compound & method & d_reactant(Mn-N), leaving ligand [Å] & total Wiberg-Mayer bond index to the leaving ligand & compliance-based force constant of the bond that breaks [N/m] & total Bader charge of the departing ligand in the reactant complex [e] & electronic dissociation energy with fragments kept at their geometries in the reactant [kJ mol⁻¹] \\
\hline
the gas-phase reaction MnCp(CO)2(NMe3) → MnCp(CO)2 + NMe3 & PBE0-D3(BJ) & 2.137 & 0.33 & 114 & 0.12 & 164 \\